Q: What does PET-MAD-S 1.6 (machine-learned potential) give for In3PAsSb (P3m1)?
A: The frequency of the lowest Γ-point optical mode (negative values denote imaginary frequencies) is 37.43 cm^-1, the mean phonon thermal conductivity κph at a temperature of 300 K is 11.65 W m⁻¹ K⁻¹, the κL (⊥ c, 300 K) is 12.59 W m⁻¹ K⁻¹, the lattice thermal conductivity parallel to c (300 K) is 9.768 W m⁻¹ K⁻¹ and the average lattice thermal conductivity of the isotopically pure crystal at 300 K is 11.69 W m⁻¹ K⁻¹.

Q: What does r2SCAN+rVV10 give for Rh3P3ICl5 (P31m) (remark: doubtful: it includes the strain energy of another functional's geometry)?
A: The mixing energy relative to RhPCl2 and RhPI2 in the P3m1 structure is 7.632 meV per atom.

Q: What does DFT-r2SCAN give for HfSnS4 (Cmmm)?
A: The electronic DOS in a window of about ±0.2 eV centered on the Fermi energy is 0.041 states/eV per atom.

Q: What does MACE-MPA-0 (machine-learned potential) give for Ti3V2WRh3Ga3 (Imm2)?
A: The GH is 86.94 GPa, the VRH-averaged elastic modulus E is 227.8 GPa, the ω_max(Γ) of the simulation cell is 271.8 cm^-1, the mixing energy relative to TiVRhGa and TiWRhGa in the F-43m structure is -3.169 meV per atom, the ν_VRH is 0.310 and the aggregate compressional wave velocity VP is 5.899 km/s.

Q: What does DFT-r2SCAN give for BaIr2Ru (R3m) (in the BaIr2Ni lattice)?
A: The mean distance to the closest neighbouring atom is 2.646 angstrom and the average nearest-neighbor distance at the 6-coordinate Ru site is 2.540 angstrom.

Task: estimate the DFT-PBEsol result for WNb3C3 (R3m).
Answer: C44 137.8 GPa, ν_VRH 0.278, aggregate compressional wave velocity VP 7.086 km/s, vt (polycrystal) 3.931 km/s and Debye temperature from elastic wave velocities 571.2 K

Q: What does DFT-r2SCAN give for InGa3PAs3 (Amm2) (remark: without LO-TO splitting)?
A: The top zone-centre optical mode is 314 cm^-1.

Q: What does DFT-r2SCAN give for Al3As2Sb (I-4m2) (+2.25% biaxial strain in the (110) plane, other dimensions held)?
A: The computed minimum direct band gap is 1.391 eV.

Task: estimate the TM result for La2HfZrO7 (Cm).
Answer: mixing energy relative to La2Zr2O7 and La2Hf2O7 in the C2/m structure -0.032 meV per atom

Task: estimate the PET-OMAD-S (machine-learned potential) result for Ta4TiW5 (P4/mmm) (remark: without LO-TO splitting).
Answer: top zone-centre optical mode 265 cm^-1

Task: estimate the SevenNet-0+D3(BJ) (machine-learned potential) result for SnPtS4 (P-3m1).
Answer: K0 54 GPa

Q: What does DFT (LDA) give for Pd5SbGe (P4/mmm)?
A: The electronic DOS in a window of about ±0.2 eV centered on the Fermi energy is 0.386 states/eV per atom.

Q: What does DFT-r2SCAN give for LaZrCo2Si2 (P-3m1) (ε_biax = -3% in the (0001) plane)?
A: The unit-cell edge length a is 4.024 angstrom, the lattice constant c is 7.348 angstrom, the theoretical density is 6.514 g/cm³, the mean distance to the closest neighbouring atom is 2.526 angstrom, the longest Zr bond length in the first coordination shell is 2.786 angstrom and the out-of-plane strain normal to (0001) is 3.195 %.

Task: estimate the HISS result for Mn2CoIn (F-43m) (remark: not the ground state; doubtful; without LO-TO splitting).
Answer: top zone-centre optical mode 210 cm^-1

Task: estimate the DFT-PBEsol result for LuInV2O8 (I-4).
Answer: computed minimum direct band gap 2.013 eV

Q: What does DFT-PBEsol give for KInSe (Cmcm)?
A: The K0 is 26 GPa.

Q: What does HSE12 give for In2N (P63mc) (on the lattice of Sc2N)?
A: The frequency of the lowest Γ-point optical mode (negative values denote imaginary frequencies) is 30.71 cm^-1.

Task: estimate the DFT-HSE06 result for cubic Sr2Si (Fm-3m).
Answer: computed band-gap energy 0.79 eV

Q: What does DFT-PBEsol give for KAg2VO4 (I-42m) (remark: doubtful)?
A: The low-frequency dielectric constant is 15.5.

Q: What does PET-OMat-S (machine-learned potential) give for Rh2Ni3 (I4/mmm)?
A: The formation enthalpy is 0.05 eV per atom.

Q: What does DFT-PBEsol give for BaCaSi4 (P-3m1)?
A: The formation enthalpy is -0.42 eV per atom.

Q: What does DFT-r2SCAN give for orthorhombic InVO4 (ε_biax = +0.75% in the (100) plane)?
A: The energy relative to the unstrained structure is 0.565 meV per atom and the average in-plane normal stress (+ tensile, − compressive) is 0.886 GPa.

Task: estimate the PET-OMat-S (machine-learned potential) result for ScInW2O8 (P-3m1).
Answer: C44 11.11 GPa, ν_VRH 0.284, aggregate compressional wave velocity VP 3.350 km/s, vt (polycrystal) 1.841 km/s and Debye temperature from elastic wave velocities 228.8 K

Task: estimate the DFT-r2SCAN result for Li3Cl2At (Imm2) (ε_biax = -1.2% in the (001) plane).
Answer: unit-cell edge length a 4.173 angstrom, lattice parameter b 12.50 angstrom, lattice constant c 5.721 angstrom, theoretical density 3.359 g/cm³, mean distance to the closest neighbouring atom 2.450 angstrom and d_min(Li–first shell) 2.372 angstrom

Q: What does DFT-HSE06 give for Rb2Ag2SeTe (P-6m2)?
A: The formation enthalpy is -0.77 eV per atom.

Task: estimate the DFT-r2SCAN result for Ga7P4Sb3 (R3m).
Answer: theoretical density 4.872 g/cm³, mean distance to the closest neighbouring atom 2.421 angstrom, unit-cell edge length a 4.062 angstrom, lattice constant c 69.91 angstrom and average nearest-neighbor distance at the 4-coordinate Sb site 2.581 angstrom

Task: estimate the DFT-HSE06 result for Zn2N (Pnnm) (remark: without LO-TO splitting).
Answer: top zone-centre optical mode 402 cm^-1

Task: estimate the DFT-PBEsol result for Sr2Sn4Sb3As (Cm).
Answer: frequency of the lowest Γ-point optical mode (negative values denote imaginary frequencies) 40.76 cm^-1

Task: estimate the DFT-PBEsol result for Rb2PdS2 (Immm) (+0.5% uniaxial deformation along [100]).
Answer: low-frequency dielectric constant 9.4

Q: What does GFN1-xTB (tight binding) give for InGa2AlAs4 (R3m)?
A: The frequency of the lowest Γ-point optical mode (negative values denote imaginary frequencies) is 23.22 cm^-1.

Q: What does optB88-vdW give for LaAgZn2 (Fm-3m)?
A: The electronic DOS in a window of about ±0.2 eV centered on the Fermi energy is 0.409 states/eV per atom and the average band velocity magnitude at EF is 4.747 10⁵ m/s.

Task: estimate the DFT-HSE06 result for K3YI6 (R-3).
Answer: computed band-gap energy 4.59 eV